compound	symmetry	case	functional	theoretical band gap [eV]	experiment
In2TaAlB8	P6/mmm	-	HSE06	0.00	-
rhombohedral MoNbCN	R3m	at 10 GPa	TPSS	0.00	-
tetragonal BAl4As4Sb	I-4m2	-	HISS	1.27	-
orthorhombic GaAgC4P2N2	Cmm2	-	HSE06	4.33	-
hcp Ag	-	+2.25% shear strain between [11-20] and [0001]	HSE06	0.00	unstrained Ag (Fm-3m): band gap = 0 eV (a metal, no gap)
TaPd2Ni	P4/mmm	-2.4% biaxial strain in the (001) plane	HSE06	0.00	-
monoclinic ScYGe2O7	C2	-1.6% biaxial strain in the (001) plane	HSE06	6.12	-
trigonal GeS	P3m1	-	HSE06	1.09	GeS (phase not stated): band gap = 1.65 eV (direct)
orthorhombic VNbTaN3	Amm2	-	LDA	0.00	-
monoclinic SnHf2SSe5	Cm	+1% uniaxial strain along [010]	r2SCANh	0.77	-
rhombohedral Al4NP2As	R3m	-	mBJ	0.52	-
Hf2GeN4	I-42d	-	r2SCAN	2.11	-
monoclinic Lu2LaF3At6	Cm	-	HSE06+D3(BJ)	2.96	-
trigonal ordered Hf1.5Zr0.5NS	P3m1	-	HSE06	0.00	-
tetragonal GaTi4Ge	P4/mmm	-	SCAN+rVV10	0.00	-
trigonal TaZrLaO6	P-31c	-	GW (G0W0 from r2SCAN)	6.37	-